DFT results

We ran r2SCAN on r2SCAN+rVV10 geometries on a free-standing (11-20) film of 10 cation layers cut from wurtzite (P63mc) AlN (with 1 H2O taken up on each face per 27 Å² cell) (remark: not checked against measurements) and found that its energy relative to the bulk wurtzite (P63mc) phase and free H2O at 0 K is 128.2 meV per cation.
We ran r2SCAN on r2SCAN+rVV10 geometries on a free-standing (10-10) film of 6 cation layers cut from wurtzite (P63mc) ZnO (2×1 cell, with 3 H2O taken up on each face per 34 Å² cell) (remark: not checked against measurements) and found that its energy relative to the bulk wurtzite (P63mc) phase and free H2O at 0 K is -89.1 meV per cation.